Ge(100)(2×1) with two Br atoms per dimer (one on each Ge), etch step (*Ge)2(*GeBr)GeBr + H2O(g) + H2O(g) → (*Ge)2(*GeBr)Ge(OH) + HBr(g) + H2O(g) (H2O replacing Br, with a second H2O as the proton's relay), 1.28 nm² surface cell
functional: transition-state theory on HSE06-D3(BJ)//r2SCAN+rVV10 with a CCSD(T) cluster correction
remark: r2SCAN+rVV10 missed its lab check on barriers; the products lie above the transition state; the saddle may be that of another motion
log₁₀[k(25 °C)/s⁻¹] for reaction from the adsorbed complex: -9.4
log₁₀[k(250 °C)/s⁻¹] for reaction from the adsorbed complex: -0.7
log₁₀[k(600 °C)/s⁻¹] for reaction from the adsorbed complex: 3.9

hydroxylated α-Al₂O₃(0001) surface bearing 15.3 bridging OH per nm², reaction O-H* + SiI4 → O-SiI3* + HI (first ligand exchange), 1.37 nm² supercell
functional: transition-state theory on r2SCAN+rVV10
remark: this method missed its lab check on barriers
log10(kf/s⁻¹) at 300 °C starting from the adsorbed pre-reaction complex: 1.3
log10(kf/s⁻¹) at 400 °C starting from the adsorbed pre-reaction complex: 3.0